{"formula": "Li2MgSe2SnTe2", "sg": "C2, #5", "xc": "DFT-PBEsol", "elastic Debye temperature [K]": 177.3}
{"formula": "Sn2SiGe2", "sg": "R3m", "case": "at 8 GPa", "xc": "DFT (LDA)", "density of states within about 0.2 eV of the Fermi level [states/eV per atom]": 0.117}
{"formula": "TaNb2W3", "sg": "Amm2", "xc": "PET-OMAD-S (machine-learned potential)", "remark": "without LO-TO splitting", "highest zone-center phonon [cm⁻¹]": 227}
{"formula": "ordered Sr0.25Ca0.75S", "sg": "P4/mmm, #123", "xc": "BEEF-vdW", "bulk modulus [GPa]": 52}
{"formula": "Cu3TaS3Te", "sg": "R3m", "case": "+2.25% shear strain between [0001] and [1-100]", "xc": "evGW0@PBEsol", "remark": "doubtful: the step to a band edge, which was taken from another method's bands, may not hold here", "theoretical band gap [eV]": 2.64}
{"formula": "C3GeSi4", "sg": "P-43m, #215", "xc": "PET-MAD-S 1.6 (machine-learned potential)", "lowest optical phonon at the zone centre (negative if imaginary) [cm⁻¹]": 230.8}
{"formula": "AgCl7Cs2", "sg": "I4/mmm, #139", "xc": "TM", "volume [Å³ per atom]": 29.6}
{"formula": "AlH2K", "sg": "Cmcm, #63", "xc": "evGW0@r2SCAN", "theoretical smallest direct gap [eV]": 2.572}
{"formula": "CsK2BiF6", "sg": "R3", "xc": "r2SCAN+D3(BJ)-ATM", "electron effective mass [electron masses]": 1.56}
{"formula": "CuV3", "sg": "Cmmm, #65", "xc": "DFT (r2SCAN)", "density [g/cm³]": 7.040, "mean distance to the nearest neighbour [Å]": 2.485, "lattice constant a [Å]": 3.080, "lattice constant b [Å]": 3.900, "lattice constant c [Å]": 8.499, "mean distance from the Cu site to its 8 nearest neighbours [Å]": 2.548}
{"formula": "ScSi2W2", "sg": "P4/mbm, #127", "xc": "DFT-PBEsol", "volume [Å³ per atom]": 15.1}
{"formula": "ordered Mg0.5Zn0.5Se", "sg": "R3m, #160", "xc": "DFT-PBEsol", "formation energy [eV per atom]": -0.92}
{"formula": "Al2BrClS2", "sg": "Cm, #8", "xc": "rVV10", "lowest optical phonon at the zone centre (negative if imaginary) [cm⁻¹]": 52.47}
{"formula": "AlF6Y", "sg": "Fm-3m, #225", "case": "(001)-plane biaxial strain: -3%", "xc": "mBEEF", "energy relative to the unstrained cell [meV/atom]": 27.67, "mean in-plane stress, positive in tension [GPa]": -9.774}
{"formula": "AgTaCl6", "sg": "R-3", "case": "at 0.5 GPa", "xc": "PET-OMAD-S (machine-learned potential)", "remark": "without LO-TO splitting", "highest zone-center phonon [cm⁻¹]": 368}
{"formula": "NbRh2Zn", "sg": "P4/mmm, #123", "xc": "optB86b-vdW", "formation energy [eV per atom]": -0.43}